First-principles data

## reaction Rh(C2H4)(acac)* → Rh(acac)* + C2H4* on Rh(211), acac: acetylacetonate
harmonic transition-state theory on optB88-vdW//rev-vdW-DF2 results
remark: the same calculation in rev-vdW-DF2 missed its lab check on barriers
lg(k_fwd/s⁻¹) at 200 °C: 8.4
lg(k_fwd/s⁻¹) at 300 °C: 9.0
lg(k_fwd/s⁻¹) at 400 °C: 9.5
base-10 logarithm of the per-site reverse rate constant in s⁻¹ at 300 °C and unit coverages: 5.7

## dissociation of adsorbed CH2CHCHCH into adsorbed CHCHCHCH and H on Mo(110)
harmonic transition-state theory on optB88-vdW//rev-vdW-DF2 results
remark: the same calculation in rev-vdW-DF2 missed its lab check on barriers
lg(k_fwd/s⁻¹) at 200 °C: 10.8
lg(k_fwd/s⁻¹) at 300 °C: 11.2
lg(k_fwd/s⁻¹) at 400 °C: 11.5
base-10 logarithm of the per-site reverse rate constant in s⁻¹ at 300 °C and unit coverages: 4.9

## cyclo[SiSiSi](ad) → SiSiSi(ad) isomerization at the Ru(10-15) surface
harmonic transition-state theory on rev-vdW-DF2 results
remark: this method missed its lab check on barriers; an adsorbate's atoms are at most weakly bonded to each other
lg(k_fwd/s⁻¹) at 200 °C: 2.5
lg(k_fwd/s⁻¹) at 300 °C: 4.3
lg(k_fwd/s⁻¹) at 400 °C: 5.6
log10 of the reverse rate coefficient in s⁻¹ at 300 °C: -3.5

## H2O_ad → OH_ad + H_ad on TiSi2(021) (C49 phase, Si termination, axes b > c > a)
harmonic transition-state theory on r2SCAN+rVV10//rev-vdW-DF2 results
remark: the same calculation in rev-vdW-DF2 missed its lab check on barriers; the surface itself rearranges
lg(k_fwd/s⁻¹) at 200 °C: 11.7
lg(k_fwd/s⁻¹) at 300 °C: 11.7
lg(k_fwd/s⁻¹) at 400 °C: 11.7
base-10 logarithm of the per-site reverse rate constant in s⁻¹ at 300 °C and unit coverages: -1.5
log10 of the reactive sticking coefficient at 300 °C: -0.3

## bond-breaking step that turns adsorbed SiCl2I2 into adsorbed SiClI2 plus chlorine adatom on Ni/Si-terminated NiSi(111)
harmonic transition-state theory on optB88-vdW//rev-vdW-DF2 results
remark: the same calculation in rev-vdW-DF2 missed its lab check on barriers; a lower path, on which other bonds change too, may exist; only an estimate, as no saddle converged
lg(k_fwd/s⁻¹) at 200 °C: 7.1
lg(k_fwd/s⁻¹) at 300 °C: 8.0
lg(k_fwd/s⁻¹) at 400 °C: 8.7
base-10 logarithm of the per-site reverse rate constant in s⁻¹ at 300 °C and unit coverages: -6.8
log10 of the reactive sticking coefficient at 300 °C: -2.8

## decomposition step of surface-bound cyclic C(CH3)N(CH3)SiHN(CH3) to cyclic C(CH3)N(CH3)SiN(CH3) plus adsorbed H on Ir(111)
harmonic transition-state theory on r2SCAN+rVV10//rev-vdW-DF2 results
remark: the same calculation in rev-vdW-DF2 missed its lab check on barriers
lg(k_fwd/s⁻¹) at 200 °C: 1.3
lg(k_fwd/s⁻¹) at 300 °C: 3.4
lg(k_fwd/s⁻¹) at 400 °C: 4.9
base-10 logarithm of the per-site reverse rate constant in s⁻¹ at 300 °C and unit coverages: 4.6

## Mo(NH2)Cl2* rearrangement to Mo(HCl)(NH)Cl* over Mo/N-terminated β-Mo2N(001)
harmonic transition-state theory on r2SCAN+rVV10//rev-vdW-DF2 results
remark: the same calculation in rev-vdW-DF2 missed its lab check on barriers; only an estimate, as no saddle converged
lg(k_fwd/s⁻¹) at 200 °C: -10.1
lg(k_fwd/s⁻¹) at 300 °C: -5.9
lg(k_fwd/s⁻¹) at 400 °C: -2.9
log10 of the reverse rate coefficient in s⁻¹ at 300 °C: 8.3

## elementary step chain-C6* → CCCC* + C2* on RuAl(100) (Al termination), chain-C6: a chain of bare carbon atoms
harmonic transition-state theory on RPBE//rev-vdW-DF2 results
lg(k_fwd/s⁻¹) at 200 °C: -6.5
lg(k_fwd/s⁻¹) at 300 °C: -3.2
lg(k_fwd/s⁻¹) at 400 °C: -0.9
base-10 logarithm of the per-site reverse rate constant in s⁻¹ at 300 °C and unit coverages: 2.1

## the reaction WOBr3* → WBr3* + O* on W(110)
harmonic transition-state theory on r2SCAN+rVV10//rev-vdW-DF2 results
remark: the same calculation in rev-vdW-DF2 missed its lab check on barriers; a bond is so stretched that an adsorbate may be little more than its pieces; the barrier may be far too high, as the path may not begin at the reactant's lowest pose; no saddle, as the path falls straight to the products; a reactant or product has no intact minimum; further bonds break past the saddle
lg(k_fwd/s⁻¹) at 200 °C: 8.6
lg(k_fwd/s⁻¹) at 300 °C: 9.3
lg(k_fwd/s⁻¹) at 400 °C: 9.8

## elementary step HCHO* → HCO* + H* on the Al-terminated (110) surface of γ-TiAl
harmonic transition-state theory on RPBE//rev-vdW-DF2 results
lg(k_fwd/s⁻¹) at 200 °C: 5.1
lg(k_fwd/s⁻¹) at 300 °C: 6.5
lg(k_fwd/s⁻¹) at 400 °C: 7.5
base-10 logarithm of the per-site reverse rate constant in s⁻¹ at 300 °C and unit coverages: 6.7
log10 of the reactive sticking coefficient at 300 °C: -0.9